First-principles data

At the HSE06 on r2SCAN geometries level, an In atom (neighbours O at 2.07, 2.13, 2.15, 2.16 and 2.21 Å; nearest metal Ga at 3.18 Å; 4.75 Å from the defect) at an O vacancy (charge +1; the missing O was bonded to 2 Ga and 1 Zn; nearest metals Ga at 1.8 Å, Ga at 1.8 Å, Zn at 2.1 Å, Zn at 2.9 Å and Zn at 3.6 Å) in reduced-density amorphous InGaZnO4 (ρ = 5.24 g cm⁻³) (remark: not checked against measurements; a learned potential made the glass; the structure isn't a minimum in HSE06; this method's Ga and In couplings were 30 to 70% too small in two measured radicals; the isotropic part lacks core polarization; this form is never the stable one in HSE06) shows an A_iso(¹¹⁵In) of 56.6 MHz, a ¹¹⁵In hyperfine interaction along the principal axis of weakest coupling of 55.5 MHz, a ¹¹⁵In hyperfine coupling tensor principal component (intermediate in magnitude) of 55.6 MHz and a strongest principal hyperfine coupling to the indium-115 nucleus of 58.7 MHz.